{"compound": "low quartz (SiO2)", "system": "Bi at the Si position (BiSi), net spin 0 μB at charge +1 and 1 μB at charge 0", "method": "DD-r²SCAN", "remark": "one vibration describes it poorly; such values missed their lab check", "Huang–Rhys S of the final charge state +1 after a vertical transition at the geometry of charge state 0": 78, "accepting-mode phonon energy ħΩ for charge state +1, along the +1/0 configuration coordinate [meV]": 18, "Huang–Rhys S of the final charge state 0 after a vertical transition at the geometry of charge state +1": 54, "accepting-mode phonon energy ħΩ for charge state 0, along the +1/0 configuration coordinate [meV]": 22, "full width at half maximum of the emission band at 0 K for electron capture at charge +1 [eV]": 0.51, "luminescence band width at 0 K for capture of a hole by the defect with charge 0 [eV]": 0.60}
{"compound": "β-Si3N4", "space_group": "P63/m", "system": "P on Si's site, net spin 1 μB at charge 0 and 0 μB at charge -1, in a metastable form at charge 0", "method": "HSE06", "remark": "one charge is never the lowest (negative U); it has rearranged away from the named sites; one vibration describes it poorly; such values missed their lab check", "Huang–Rhys S of the final charge state 0 after a vertical transition at the geometry of charge state -1": 33, "accepting-mode phonon energy ħΩ for charge state 0, along the 0/-1 configuration coordinate [meV]": 67, "Huang–Rhys S of the final charge state -1 after a vertical transition at the geometry of charge state 0": 53, "accepting-mode phonon energy ħΩ for charge state -1, along the 0/-1 configuration coordinate [meV]": 45}
{"compound": "monoclinic HfO2", "space_group": "P2_1/c", "system": "Ca at the Hf position (CaHf), net spin 0 μB at charge 0 and 1 μB at charge -1, in a metastable form at charge -1", "method": "HSE06", "remark": "one charge is never the lowest (negative U); one vibration describes it poorly; from an extrapolated curve; such values missed their lab check", "Huang–Rhys S of the final charge state 0 after a vertical transition at the geometry of charge state -1": 36}
{"compound": "β-Ga2O3", "space_group": "C2/m", "system": "C on O's site, on the O site with 3 Ga neighbours at a mean 1.87 Å, net spin 1 μB at charge +5 and 0 μB at charge +4", "method": "HISS", "remark": "it has rearranged away from the named sites; the same atoms are lower as another defect; an unsure charge correction; one vibration describes it poorly; such values missed their lab check", "Huang–Rhys S of the final charge state +5 after a vertical transition at the geometry of charge state +4": 65, "accepting-mode phonon energy ħΩ for charge state +5, along the +5/+4 configuration coordinate [meV]": 21, "Huang–Rhys S of the final charge state +4 after a vertical transition at the geometry of charge state +5": 93, "accepting-mode phonon energy ħΩ for charge state +4, along the +5/+4 configuration coordinate [meV]": 25, "full width at half maximum of the emission band at 0 K for electron capture at charge +5 [eV]": 0.39}
{"compound": "InGaZnO4", "space_group": "P2/m", "system": "O-site vacancy (VO), with its cations ordered, on the O site with 3 In + 1 Zn neighbours at a mean 2.12 Å, net spin 1 μB at charge +1 and 0 μB at charge 0, in a metastable form at charge 0", "method": "HISS", "remark": "one charge is never the lowest (negative U); one vibration describes it poorly; such values missed their lab check", "Huang–Rhys S of the final charge state +1 after a vertical transition at the geometry of charge state 0": 62, "accepting-mode phonon energy ħΩ for charge state +1, along the +1/0 configuration coordinate [meV]": 19, "Huang–Rhys S of the final charge state 0 after a vertical transition at the geometry of charge state +1": 45, "accepting-mode phonon energy ħΩ for charge state 0, along the +1/0 configuration coordinate [meV]": 18, "luminescence band width at 0 K for capture of a hole by the defect with charge 0 [eV]": 0.44}